Calculated properties

With DFT (r2SCAN), we obtain for Pt2Cu2TeS3 in I4/mmm, no. 139 (remark: doubtful: the cell and its end members may not have kept one structure) an alloy formation enthalpy from the P4/mmm parent compounds PtCuTe2 and PtCuS2 of 71.57 meV/atom.